At the rev-vdW-DF2 level, gaseous Sc(C8H16B)(C5HMe4)2 (C8H16B has SMILES [BH2-]1C2CCCC1CCC2, C5HMe4 has SMILES Cc1c(C)c(C)[cH-]c1C) (from the crystal with space group P-1, 4 formula units per primitive cell, an ordered model of a disordered crystal) shows a total dipole moment of 4.71 D, an average scandium–carbon bond length of 2.478 Å and an average scandium–boron bond length of 2.565 Å.
At the r2SCAN meta-GGA level, the Σ9 (110) twist grain boundary in bcc Ta (remark: this method missed its lab check; may include another fault beside the boundary) shows a grain-boundary energy γ_GB of 0.565 J m⁻² and an area-normalized excess volume of 0.06 Å.
According to r2SCAN+rVV10, one CO molecule in SiO₂ glass (at one cell's bottleneck, in a ring of 7 Si and 7 O atoms, centred 2.22 Å from the nearest atom of the undisturbed glass, closest contact O to O 2.55 Å, at the transition state) (remark: a learned potential made the glass) has a harmonic wavenumber ν̃ of the highest-frequency guest mode in a rigid glass matrix of 2180 cm⁻¹, a harmonic wavenumber ν̃ of the 2nd highest guest mode in a rigid glass matrix of 270 cm⁻¹, a guest harm. vib. freq. (3rd highest, glass fixed) of 220 cm⁻¹, an ω_harm of the guest (4th highest mode, fixed host) of 210 cm⁻¹ and an ω_harm of the guest (5th highest mode, fixed host) of 180 cm⁻¹.
According to r2SCAN-D4//ωB97X-D3(BJ), the gas-phase ligand exchange Ti(CH3)Cl3 + Si2H6 → TiHCl3 + CH3SiH2SiH3 (remark: not checked against measurements) has a H(TS) − H(separated reactants) at 298 K on the singlet (S = 0) surface of 104.7 kJ mol⁻¹.
At the PBEsol ΔSCF on r2SCAN geometries level, an O atom (bonded to 2 Hf at 2.06 to 2.18 Å and 1 W at 2.09 Å; 2.0 Å from the defect's centre; 2.1 Å into the orthorhombic Hf0.5Zr0.5O2 from the electrode's outer plane that the polarization points away from) at an O vacancy (3.9 Å into the orthorhombic Hf0.5Zr0.5O2 from the electrode's outer plane that the polarization points away from) in a stack of W(001)/orthorhombic Hf₀.₅Zr₀.₅O₂/W(001) stack with 6.0 extra O atoms per nm² (remark: atoms' shifts narrowly missed their lab check; one small model of the interface; the stack has a lower, rebuilt form; includes a wider rearrangement of the stack) shows an O 1s BE shift vs. the same atom without the defect of 0.34 eV, an O 1s chemical shift due to initial-state effects, relative to the same atom in the defect-free system of -0.01 eV and a final-state term of ΔE_B(O 1s) relative to the same atom in the defect-free model of 0.35 eV.
According to optB88-vdW//rev-vdW-DF2, the reaction Si(CH3)(N(C(CH3)(NCH3))(CH3))* → SiN(C(CH3)(NCH3))(CH3)* + CH3* on Co(0001) (remark: not checked against measurements) has an energy change of the surface reaction, each species adsorbed on its own of 0.51 eV.
According to rev-vdW-DF2, the band of the antisymmetric N-H stretch of weakly hydrogen-bonded NH2 bonded to Si (5 modes per cell) at the reacting site before the step N-H* + Hf(NMe2)4 → N-Hf(NMe2)3* + HNMe2 on β-Si₃N₄(0001) surface terminated with 6.0 NH₂ and 6.0 NH per nm² (supercell cross-section 1.5 nm²) (remark: not checked against measurements) has an IR intensity per cell with the field normal to the surface of 18 km/mol.
According to r2SCAN+rVV10, one Al atom on suspended single-layer 1H-WS₂ with a pair of neighbouring V_S in the upper face (binding site reached from above, in-plane periodic sheet, 79 atoms per cell excluding the adatom) has an energy of the highest occupied state referenced to the atom-side vacuum level of -5.49 eV and a LUMO level, with the atom-side vacuum level as zero of -4.84 eV.